Calculated properties

Compound & Theory & Remark & Activation energy in the easiest direction minus the bulk's [eV] & Activation energy in the easiest direction minus the bulk's, plus the segregation energy [eV] \\
\hline
Si diffusion along the (10-12)[1-210] symmetric tilt grain boundary in hcp Ru & PBEsol & the same calculation in r2SCAN missed its lab check; may depend on the cell's width & -0.96 & -2.04 \\